Simulation summary

LDA gives Rb2InGaS4 in P2/m a calculated band gap of 1.22 eV. r2SCAN predicts that cubic FeTe in Fm-3m (remark: not the ground state; doubtful: the run may have ended in a false, metastable or unconverged electronic or spin state) has a D(E) averaged from about 0.2 eV below to about 0.2 eV above EF of 2.315 states/eV per atom, an average vF of 1.698 10⁵ m/s and a degree of spin polarisation around EF of -80.08 %. PET-OMat-S (machine-learned potential) gives InGaAl2N4 in Pmm2 a V/N of 12.1 Å3/atom. GFN1-xTB (tight binding) gives tetragonal Nb7Cu in P4/mmm (constrained to the Nb7Au lattice) (remark: without LO-TO splitting) a highest Γ-point phonon frequency of 186 cm^-1. Measurements on BP (zincblende, F-43m) find an electron mobility of 40 cm²/(V s) (300 K, approximate), an electron mobility of 120 cm²/(V s) (300 K, drift mobility) and an electron mobility of 120 cm²/(V s). PBEsol on HSE06 bands with spin–orbit coupling gives rhombohedral BP in R-3m an electron mobility (directional average, 300 K) of 520.3 cm² V⁻¹ s⁻¹, a μe in the basal plane at 300 K of 432.7 cm² V⁻¹ s⁻¹ and an electron mobility μe in the c direction at 300 K of 695.5 cm² V⁻¹ s⁻¹. PBEsol gives Ag3TiRh4 in P4/mmm (remark: without LO-TO splitting) a highest Γ-point phonon frequency of 226 cm^-1. PBEsol gives tetragonal MgSc2Zr in P4mm a C13 of 49.63 GPa, a C33 of 82.60 GPa, a C44 of 52.16 GPa, a polarization-averaged intraband plasma energy of 2.822 eV, a ħω_p,ab of 3.162 eV and a bare c-axis plasma frequency ωp,c of 1.975 eV. r2SCAN+D3(BJ)-ATM predicts that GaAlNAs in P3m1 (at 6 GPa) has a V/N of 15.5 Å3/atom. r2SCAN gives orthorhombic La2Ni2Ga in Immm (constrained to the Y2Ni2Ga lattice) a D(E) averaged from about 0.2 eV below to about 0.2 eV above EF of 0.672 states/eV per atom. r2SCAN gives orthorhombic NbW3 in Immm (at 8 GPa) a unit-cell parameter a of 3.165 Å, a b-axis lattice constant of 4.481 Å, a unit cell dimension c of 8.970 Å, a D_calc of 16.82 g/cc, a mean nearest-neighbor separation of 2.731 Å and a shortest W–X distance (X in the first shell) of 2.727 Å. HSE06 predicts that orthorhombic KSnH in Ama2 has a V/N of 28.2 Å3/atom. rigid-ion Morse (force field) gives monoclinic Sr3Mg2CoO6 in C2 a V/N of 15.7 Å3/atom. PET-OMat-S (machine-learned potential) gives tetragonal AlB3N4 in P-4m2 a wavenumber of the lowest-lying optical phonon at the Brillouin zone centre (negative if imaginary) of 287.7 cm^-1. r2SCAN predicts that tetragonal Zr2Cu2GeSiAs2 in P-4m2 has a unit-cell parameter a of 3.680 Å, a unit cell dimension c of 9.691 Å, a D_calc of 7.088 g/cc and a mean nearest-neighbor separation of 2.596 Å. Stillinger-Weber (force field) gives rhombohedral Zn5S2Se2Te in R3m (remark: without LO-TO splitting) a highest Γ-point phonon frequency of 430 cm^-1. PBEsol gives rhombohedral CdHgSTe in R3m ((10-10) plane strained biaxially by -1.2%) a calculated band gap of 0.00 eV. r2SCAN gives triclinic Cd2MgZn3Se6 in P1 (constrained to the Cd2MgZn3S6 lattice) a mean nearest-neighbor separation of 2.384 Å and an avg. NN distance at the Se site (4 neighbors) of 2.425 Å. PET-OMAD-S+D3(BJ) (machine-learned potential) predicts that monoclinic InAl3Ga2N6 in Cm (+3% biaxial strain in (001), no Poisson relaxation) has an energy difference ΔE with respect to the unstrained lattice of 27.30 meV/atom and an average of the two in-plane principal stresses (tension taken as positive) of 12.04 GPa. r2SCAN+rVV10 predicts that triclinic Cd3As2O8 in P-1 has a calculated minimum vertical band gap of 2.384 eV. rVV10 predicts that monoclinic Sn4S7Te in Pm has a wavenumber of the lowest-lying optical phonon at the Brillouin zone centre (negative if imaginary) of 25.11 cm^-1. MACE-MPA-0 (machine-learned potential) gives rhombohedral NaScPb2O6 in R3 (remark: without LO-TO splitting) a highest Γ-point phonon frequency of 588 cm^-1. HSE06 predicts that rhombohedral Zn6PbS6Se in R3m has an electron band mass of 1.01 m_e. MACE-MPA-0 (machine-learned potential) gives tetragonal LiAg5Sb2O8 in P-4 a V/N of 15.6 Å3/atom. MACE-MPA-0+D3(BJ) (machine-learned potential) gives RbCs2OCl in P4/mbm an E_f of -1.52 eV/atom. LDA gives monoclinic Ag2Au2SnPbO4 in C2 ((001) plane strained biaxially by -0.5%) a calculated band gap of 0.65 eV. OFR2 gives AlP in I4mm a V/N of 17.5 Å3/atom. PBE0 predicts that trigonal MgZn2SSe2 in P3m1 has a calculated band gap of 1.42 eV. PET-OMAD-S (machine-learned potential) gives HfZrTi2N4 in I4/mmm a C44 of 115.5 GPa, a Poisson's ratio (Hill) of 0.259, a longitudinal sound speed in the polycrystalline material of 7.543 km s⁻¹, an aggregate shear-wave velocity VS of 4.301 km s⁻¹ and a θD from the mean sound velocity of 649.0 K. PBEsol predicts that monoclinic Ag3SnF7 in Cm has a wavenumber of the lowest-lying optical phonon at the Brillouin zone centre (negative if imaginary) of 25.41 cm^-1. r2SCAN predicts that monoclinic Mg2Al3GaO8 in Cm has a wavenumber of the lowest-lying optical phonon at the Brillouin zone centre (negative if imaginary) of 94.72 cm^-1, a mean clamped-ion dielectric constant of 3.252 and a directionally averaged long-wavelength refractive index of 1.803. AM05 predicts that triclinic SrAuAg in P-1 has a D(E) averaged from about 0.4 eV below to about 0.4 eV above EF of 0.352 states/eV per atom. LDA predicts that Ag2AsS3 in Imm2 has a V/N of 21.0 Å3/atom.